[r²SCAN+U+rVV10] NaCa2MnBr8 (P2/m): net magnetization = 0.0 μB/atom
[r²SCAN+rVV10] Fr2PaPo3 (C2/m): net magnetization = 0.0 μB/atom
[DFT-r2SCAN] CeP2 (P21/c): net magnetization = 0.3 μB/atom
[DFT-r2SCAN] La2FeIr3P4 (P-4m2): net magnetization = 0.0 μB/atom
[DFT-r2SCAN] Fe2Rh3Pt2 (Cmmm): net magnetization = 0.0 μB/atom
[DFT-r2SCAN] La8Co3Pt2 (C2/m): net magnetization = 0.0 μB/atom
[DFT-r2SCAN] EuRhH5 (P212121): net magnetization = 1.0 μB/atom
[r²SCAN+U+rVV10] TlCuPdCl5 (C2/c): net magnetization = 0.0 μB/atom
[r²SCAN+rVV10] KCu2InCl8 (P-1): net magnetization = 0.0 μB/atom
[r²SCAN+rVV10] Sr2EuSbBr3 (P4/mmm): net magnetization = 0.0 μB/atom
[DFT-r2SCAN] BiTi4S8 (F-43m): net magnetization = 0.2 μB/atom
[DFT-r2SCAN] MgTi4Pt5 (P4/mmm): net magnetization = 0.0 μB/atom
[r²SCAN+U] CuInGaO4 (R3m): net magnetization = 0.1 μB/atom
[DFT-r2SCAN] K3Y3TcO8 (R-3m): net magnetization = 0.0 μB/atom
[r²SCAN+U] K2CoSnO4 (I-4): net magnetization = 0.4 μB/atom
[r²SCAN+rVV10] K3Ce2AcSe6 (C2/m): net magnetization = 0.0 μB/atom
[DFT-r2SCAN] LiUZrS4 (Imma): net magnetization = 0.4 μB/atom
[DFT-r2SCAN] Pb2GdSbO6 (C2/m): net magnetization = 0.7 μB/atom
[DFT-r2SCAN] La2MnFe2 (C2/m): net magnetization = 0.0 μB/atom
[DFT-r2SCAN] TlBa2Ca3Cu4O11 (Pmm2): net magnetization = 0.0 μB/atom
[DFT-r2SCAN] PaGeSe (I4/mmm): net magnetization = 0.0 μB/atom
[DFT-r2SCAN] CoNi2Cu (R3m): net magnetization = 0.8 μB/atom
[r²SCAN+U] CoPdPt2O6 (Cmmm): net magnetization = 0.0 μB/atom
[r²SCAN+U] Cs8Fe2O7 (P21/c): net magnetization = 0.0 μB/atom
[DFT-r2SCAN] FeNi6Ag (P4/mmm): net magnetization = 0.9 μB/atom
[DFT-r2SCAN] Ni5Ir2Zn (Fmm2): net magnetization = 0.5 μB/atom
[r²SCAN+U] LiCoCrO4 (C2/c): net magnetization = 0.0 μB/atom
[DFT-r2SCAN] Zr3NbAl2 (P-3m1): net magnetization = 0.0 μB/atom
[r²SCAN+rVV10] La3SnN (P63/mmc): net magnetization = 0.3 μB/atom
[r²SCAN+rVV10] AmBr2 (Pnma): net magnetization = 2.3 μB/atom
[r²SCAN+U] K2NaFeO3 (Cmme): net magnetization = 0.0 μB/atom
[DFT-r2SCAN] Ti2FeNi9 (P4/mmm): net magnetization = 0.5 μB/atom